Computed values

Ni₆CrV (space group Amm2, orthorhombic) by DFT (r2SCAN) => N_3d(EF) of V in states/(eV·V atom) 0.84, N_3d(EF) of Cr in states/(eV·Cr atom) 1.06, N_3d(EF) of Ni in states/(eV·Ni atom) 0.72
Rh₂HfSc₃ (space group Pmc2₁, orthorhombic) by DFT (r2SCAN) => interband imaginary permittivity ε″ at 0.5 eV 71, interband imaginary permittivity ε″ at 0.75 eV 46, interband imaginary permittivity ε″ at 1 eV 26, interband imaginary permittivity ε″ at 1.25 eV 21, interband imaginary permittivity ε″ at 1.5 eV 20, interband imaginary permittivity ε″ at 2 eV 17
Sn₂AlLa₅ (space group I4/mcm, tetragonal) by DFT (r2SCAN) => magnitude of the spin contribution to the lanthanum magnetic moment in the presence of SOC 0.14 μB, total spin magnetization with SOC 1.77 μB per formula unit
Ba2CrTaS6 (space group Fm-3m) by DFT (r2SCAN) => electric field gradient Vzz at S 6.97 ×10²¹ V/m², S quadrupolar asymmetry parameter ηQ 0.00, abs(CQ) for S 11.7 MHz, S NQR frequency ν_NQR (highest line) 5.85 MHz
CrTl₄Se₄ (space group C2/m, monoclinic) by r²SCAN+rVV10 => magnitude of the spin contribution to the chromium magnetic moment in the presence of SOC 2.90 μB, total spin magnetization with SOC 2.57 μB per formula unit
AuPd₃Mg (space group C2/c, monoclinic) by DFT (r2SCAN) => average Bader charge of Mg 1.62 e, average Bader charge of Pd -0.37 e, average Bader charge of Au -0.52 e
In₅Au₂Y₄ (space group P2/m, monoclinic) by DFT (r2SCAN) => wavelength of the reflectance dip 440 nm, R at the reflectance dip 50 %
Co₂Sr₂As₂N (space group C2/m, monoclinic) by DFT (r2SCAN) => resistivity–mean free path product along the worst axis 62.2 ×10⁻¹⁶ Ω m²
Hf2RuIr (space group P4/mmm) by DFT (r2SCAN) => 5d-projected electron count per Hf site in the occupied bands 2.9, normalized first moment of the occupied Hf 5d projected density of states about EF -3.64 eV, 4d-projected electron count per Ru site in the occupied bands 7.4, normalized first moment of the occupied Ru 4d projected density of states about EF -3.20 eV, 5d-projected electron count per Ir site in the occupied bands 7.9, normalized first moment of the occupied Ir 5d projected density of states about EF -3.80 eV
MoCoKCl₆ (space group C2, monoclinic) by r²SCAN+U+rVV10 shifted to the HSE06 gap => RI (long-wavelength limit) 1.80, optical permittivity ε_opt 3.25, refractive index n (λ = 589 nm) 1.84, birefringence in the long-wavelength limit 0.039, birefringence at 589 nm 0.047, Abbe number Vd 27
Li2FeSiO4 (space group Pnma) by r²SCAN+U => theoretical band gap 3.11 eV
BaNdCuO₅B (space group P4bm, tetragonal) by DFT (r2SCAN) (remark: 4f levels left out; 4f moments left out) => slope of Eg versus pressure 5.7 meV/GPa, theoretical dE_g/d ln V -0.65 eV, theoretical slope of the minimum direct gap vs. ln(V/V0) 0.56 eV, log-log slope of magnetic moment versus volume 0.00, bulk modulus 114 GPa
Sn₃La₄Sr₂O₂ (space group I4/mmm, tetragonal) by DFT (r2SCAN) => closest La–O contact distance 2.53 Å, closest Sr–O contact distance 2.66 Å, closest La–Sn contact distance 3.36 Å
AuPd₅Mn₄ (space group C2/m, monoclinic) by DFT (r2SCAN) => heat of formation -0.49 eV atom⁻¹
NbCuBi₂O₆ (space group P2₁/c, monoclinic) by DFT (r2SCAN) => b-axis hole mass mh,b 1.1 m_0, mh at 14° to [100] 1.4 m_0, valence-band hole effective mass at an angle of 14° to the reciprocal axis c* 2.6 m_0
SrMg2PtSi (space group I4mm) by DFT (r2SCAN) => 11 component of the elastic stiffness tensor in Voigt notation 111 GPa, 12 component of the elastic stiffness tensor in Voigt notation 24.6 GPa, 13 component of the elastic stiffness tensor in Voigt notation 51.1 GPa, 33 component of the elastic stiffness tensor in Voigt notation 110 GPa, 44 component of the elastic stiffness tensor in Voigt notation 29.8 GPa, 66 component of the elastic stiffness tensor in Voigt notation 33.3 GPa